Task: estimate the GW (G₀W₀@r2SCAN) result for the barium niobium vanadium oxide BaNb₂V₂O₁₁ in R3̄m.
Answer: computed least direct gap 3.91 eV, quasiparticle weight at valence top 0.73, quasiparticle weight at conduction bottom 0.77, computed band gap with spin-orbit coupling 3.87 eV and computed least direct gap with spin-orbit coupling 3.87 eV

Task: estimate the r2SCAN+rVV10 result for the francium rubidium gold phosphide FrRb₂Au₃P₂ in R3̄m.
Answer: electron density of states mass 0.86 m_e, effective density of conduction states at 300 K 2e+19 per cm³, distance to the next conduction band 0.25 eV, hole mass 0.76 m_e, hole density of states mass 2.0 m_e and effective density of valence states at 300 K 7.2e+19 per cm³